## Sc2O3 (Ia-3), diffusion of interstitial In, bixbyite, charge state +3
r²SCAN results
barrier to long-range migration in three dimensions: 1.49 eV

## BaAu2GeSe4(011) slab (I222), top layer half a plane of Ba, then Se, from the bulk band edges
r²SCAN+rVV10 results
IP: 3.68 eV

## AuSb2S2 (P2_1/m)
r²SCAN+rVV10 results
bulk interlayer spacing: 5.13 Å
closest atomic contact between neighboring layers: 3.40 Å

## Ca6As3P(10-1) slab (P2_1/c), top layer 2 Ca, then Ca, from the bulk band edges
r²SCAN+rVV10 results
IP: 3.54 eV

## defect chalcopyrite ZnGa2S4, S on the Ga site (SGa), 2c site at fractional coordinates (0, 0.5, 0.25), growth optimized for forming this defect
r²SCAN with HSE06 band edges results
remark: further charges may be stable
formation energy with the Fermi level at midgap: 2.60 eV

## m-HfO2, S-Ti pair (SO–TiHf)
HSE results
pair binding energy for Fermi energy at mid-gap (energy released on pairing): 0.76 eV
pair binding energy for Fermi energy at the conduction band edge (energy released on pairing): 0.64 eV
pair binding energy for neutral pair from neutral constituents (energy released on pairing): 0.76 eV

## ZnTe, diffusion of interstitial Al, charge state +1
HSE results
barrier to long-range migration in three dimensions: 1.02 eV

## Cu2MgSiTeSe3 (Cm), Te vacancy, in the growth that favours it most
r²SCAN with HSE06 band edges results
remark: further charges may be stable
defect formation energy at the valence band maximum (q = +2): 1.63 eV
defect formation energy at the valence band maximum (q = +1): 1.80 eV
defect formation energy at the valence band maximum (q = 0): 2.22 eV